Simulation summary

TiN(111) with a full O layer on the sites of the next N layer and one third of the O terminated by H, versus amorphous SiO2 (4.1 OH/nm²), initial uptake of tricarbonyl(trimethylenemethane)ruthenium after the inhibitor (dimethylamino)trimethylsilane (100 Pa; a full layer wherever it stays), at 10 Pa precursor
functional: transition-state theory on optB88-vdW//r2SCAN+rVV10 (no better than guessing on published processes)
remark: r2SCAN+rVV10 missed its lab check on sticking probabilities; first steps on ideal surfaces, not a film's selectivity; one patch of a glass that a learned potential made; the limits are for a further step that takes 1 s or no time; the reference surface relaxed to a lower form; the slab has a lower form; this approach missed its lab check on selectivity; uptake on SiO2 is rough; uptake on oxidised TiN is rough
lower limit of log10 of the uptake rate on oxidised TiN over that on SiO2 (150 °C): 19.3
lower limit of log10 of the uptake rate on oxidised TiN over that on SiO2 (250 °C): 15.7
upper limit of log10 of the uptake rate on oxidised TiN over that on SiO2 (150 °C): 23.8
upper limit of log10 of the uptake rate on oxidised TiN over that on SiO2 (250 °C): 20.3